Computed values

1. (2×2)-O_fcc/Ir(111) at θ_O = 0.25, N atom (bonded to 2 C and Sn, and to Ir of the surface; one of 2 alike) of intact adsorbed Sn(NMe2)4, areal coverage of 0.98 per square nanometer: r²SCAN ΔSCF on r²SCAN+rVV10 geometries (remark: not checked against measurements; partly dissociated, with a bond stretched by over 18%) work-function-corrected N 1s binding energy shift (adsorbate-free surface Φ added) from N bonded to 2 C and Sn in tetrakis(dimethylamido)tin(IV) vapour -0.13 eV, ΔE_initial(N 1s) relative to N bonded to 2 C and Sn in Sn(NMe₂)₄(g), after adding the work function Φ of the adsorbate-free surface 2.62 eV, final-state (screening) part of the N 1s shift (relative to N bonded to 2 C and Sn in gaseous Sn(NMe2)4, after adding the adsorbate-free surface's work function) -2.75 eV
2. pristine tungsten (110) substrate, N atom (bonded to 2 C, and to W of the surface) of intact adsorbed 1,2,4-triazole, areal coverage of 0.88 per square nanometer: RPBE ΔSCF on r²SCAN+rVV10 geometries (remark: not checked against measurements) core-level N 1s binding-energy shift (relative to N bonded to 2 C in gaseous triazole, after adding the adsorbate-free surface's work function) -2.02 eV
3. wurtzite AlN, nitrogen vacancy complexed with the hydrogen interstitial, charge 0, atom: N with 4 Al at 1.89 to 1.92 Å, 3.0 Å from the defect: PBEsol ΔSCF on r²SCAN geometries (remark: such values missed their lab check) N 1s core-level shift relative to the perfect crystal 0.03 eV
4. pristine molybdenum (110) substrate, N atom (in NH2; bonded to 2 H, and to 2 Mo of the surface; one of 2 alike) of the adsorbed product of the step N2H4 → NH2* + NH2* (N2H4 dissociates at its N-N bond), areal coverage of 0.89 per square nanometer: PBEsol ΔSCF on r²SCAN+rVV10 geometries (remark: not checked against measurements; the product may have lower forms) N 1s binding energy shift with respect to N bound to 2 H and another N in gaseous N2H4 (adsorbate-free surface's work function added) -3.11 eV
5. amorphous InGaZnO4 with 6.9 OH groups/nm², N atom (in C10H31N5Ta; bonded to 2 C and Ta, and to Ga of the surface) of reacted Ta(NMe2)5 (turned into C10H31N5Ta (with H from the slab, on Ga and O)), areal coverage of 0.86 per square nanometer: PBEsol ΔSCF on r²SCAN+rVV10 geometries (remark: not checked against measurements; one small patch, and a learned potential made the glass; the surface is metastable, as it has a lower form; other products may be lower) core-level N 1s binding-energy shift (relative to N bonded to 2 C and Ta in gaseous Ta(NMe2)5, the mean over its unlike such atoms) 0.49 eV
6. low-cristobalite SiO2 (101) facet terminated by single silanols at 4.9/nm², N atom (in C4H13N2Si; bonded to 2 C and Si; accepting an H bond from O) of the adsorbed product of the step O-H* + SiH(NMe2)3 → O-SiH(NMe2)2* + HNMe2, areal coverage of 0.61 per square nanometer: PBEsol ΔSCF on r²SCAN+rVV10 geometries (remark: not checked against measurements; the product may have lower forms) N 1s XPS chemical shift vs. gas-phase SiH[N(CH3)2]3 (N bonded to 2 C and Si) 0.71 eV
7. bare α-Al2O3 (0001) substrate, N atom (in C6H18N3Zr; bonded to 2 C and Zr) of reacted ZrCp(NMe2)3 (split into C6H18N3Zr (on Al and O) and C5H5 (on Al)), areal coverage of 0.73 per square nanometer: HSE06 ΔSCF on r²SCAN+rVV10 geometries (remark: not checked against measurements; other products may be lower) nitrogen 1s binding energy minus that of nitrogen bonded to 2 carbon atoms and one zirconium atom in gaseous ZrCp(NMe2)3 0.04 eV
8. β-Si3N4(0001) (6.0 NH2/nm², 6.0 NH/nm²), N atom (in C6H19HfN4; bonded to H, N and Hf; accepting an H bond from N) of the adsorbed product of the step N-Hf(NEtMe)3* + N2H4 → N-Hf(NEtMe)2(NHNH2)* + HNEtMe (earlier: Hf(NEtMe)4 binds at N-H and loses NEtMe as HNEtMe), areal coverage of 0.67 per square nanometer: PBEsol ΔSCF on r²SCAN+rVV10 geometries (remark: not checked against measurements; the product may have lower forms) N 1s core-level shift with respect to N bound to 2 H and another N in gaseous N2H4 -3.81 eV
9. 4H-SiC in P63mc, N on C's site next to P on C's site, 4H polytype, charge 0, on the C site with 4 Si at 1.89 Å and the C site with 4 Si at 1.88 to 1.90 Å, atom: N with 4 Si at 1.82 to 1.97 Å, part of the defect: PBEsol ΔSCF on r²SCAN geometries (remark: such values missed their lab check) N 1s XPS chemical shift vs. N on the C site (q = +1) -1.25 eV
10. bare RuAl(110), N atom (bonded to 2 C and Si) of intact adsorbed SiH3(NEt2), coverage 1.00 per nm²: r²SCAN ΔSCF on r²SCAN+rVV10 geometries (remark: not checked against measurements; at best metastable, as a reacted form is lower) core-level N 1s binding-energy shift (relative to N bonded to 2 C and Si in gaseous SiH3(NEt2), after adding the adsorbate-free surface's work function) -0.62 eV, initial-state part of the N 1s shift (relative to N bonded to 2 C and Si in gaseous SiH3(NEt2), after adding the adsorbate-free surface's work function) 1.34 eV, final-state (screening) part of the N 1s shift (relative to N bonded to 2 C and Si in gaseous SiH3(NEt2), after adding the adsorbate-free surface's work function) -1.96 eV
11. bare Si(100) slab with p(2×2) dimer buckling, N atom (in C9H17HfN2; bonded to 2 C and Hf, and to Si of the surface) of the adsorbed product of the step HfCp(NMe2)3 → Hf(C5H5)(NMe2)2* + NMe2*, areal coverage of 0.85 per square nanometer: r²SCAN ΔSCF on r²SCAN+rVV10 geometries (remark: not checked against measurements; the product may have lower forms) N 1s CLS (reference: N bonded to 2 C and 1 Hf in CpHf(NMe2)3 gas) 1.48 eV, initial-state contribution to the N 1s core-level shift relative to N bonded to 2 C and Hf in gas-phase HfCp(NMe2)3 3.17 eV, N 1s binding energy shift due to final-state effects (reference: N attached to 2 C and one Hf in an isolated CpHf(NMe2)3 molecule) -1.69 eV
12. bare Ru(0001), N atom (bonded to 2 C and Si, and to Ru of the surface) of intact adsorbed trimethyl(pyrrolidino)silane, coverage 0.99 per nm²: r²SCAN ΔSCF on r²SCAN+rVV10 geometries (remark: not checked against measurements) core-level N 1s binding-energy shift (relative to N bonded to 2 C and Si in gaseous SiMe3(NC4H8), after adding the adsorbate-free surface's work function) 0.78 eV, initial-state part of the N 1s shift (relative to N bonded to 2 C and Si in gaseous SiMe3(NC4H8), after adding the adsorbate-free surface's work function) 3.24 eV, final-state (screening) part of the N 1s shift (relative to N bonded to 2 C and Si in gaseous SiMe3(NC4H8), after adding the adsorbate-free surface's work function) -2.46 eV